Cd-site Zn in monoclinic H2CdO2 (1 in 6) was studied in hybrid DFT (HSE06), where its substitution energy E_sub equals -0.51 eV.
Al-site Ge (next to 6 Al, 4 Ni and 4 Ru) in tetragonal RuRhNiAl3 (P4mm) (1 in 12) was studied in r²SCAN+rVV10, where its substitution energy E_sub equals 0.94 eV.
orthorhombic Pd7Au3Zn2 (Fmmm) was studied in r²SCAN+D3(BJ)+SOC, where its electronic density of states near the Fermi level (within about 0.4 eV) equals 0.637 states/eV per atom.
Within PET-OMat-S (machine-learned potential), hexagonal YMnC2 (P6_3/mmc) is found to have a formation energy per atom of -0.25 eV atom⁻¹.
Within HISS, Ir-site Rh in tetragonal ErIr2Si2 (I4/mmm) (10% Rh) is found to have an electronic density of states near the Fermi level (within about 0.4 eV) of 0.213 states/eV per atom, a spin polarization near the Fermi level of 0.98 %, a M_tot per cell of 14.99 Bohr magnetons and a largest atomic spin magnetic moment of 3.012 Bohr magnetons.
Within r²SCAN+SOC, neutral antisite Al on the Ge sublattice in tetragonal ScAlGe (P4/nmm) (24-atom cell) is found to have an electronic density of states near the Fermi level (within about 0.4 eV) of 0.467 states/eV per atom.
Within DFT (PBEsol), a (100)-oriented orthorhombic ZrIrSi surface (Pnma) (9.8 Å film) is found to have a specific surface energy of 2.77 J/m².
orthorhombic Ta2RuCo3Ni2 (Cmmm) was studied in PBEsol+SOC, where its total magnetic moment per atom equals 0.26 μB per atom.